TASK run on N_O near the a-HfO2/a-InGaZn4O7 interface, 6.5 Å into the amorphous InGaZn4O7 from interface 2, at a site bonded to 1 Ga + 1 In + 2 Zn (remark: one site in one model; shallow levels aren't counted; includes a wider rearrangement of the stack; a more oxidized form may be more stable) finished: most stable defect charge state with the Fermi energy at the amorphous InGaZn4O7 valence-band edge = 5 e, charge state of lowest formation energy at the conduction band minimum of amorphous InGaZn4O7 = -1 e
HSE run on N_O near the a-Al2O3/a-InGaZn4O7 interface, 2.3 Å into the amorphous Al2O3 from interface 1, at a site bonded to 4 Al (remark: one site in one model; shallow levels aren't counted; includes a wider rearrangement of the stack; a more oxidized form may be more stable) finished: most stable defect charge state with the Fermi energy at the amorphous InGaZn4O7 valence-band edge = 5 e, charge state of lowest formation energy at the conduction band minimum of amorphous InGaZn4O7 = -1 e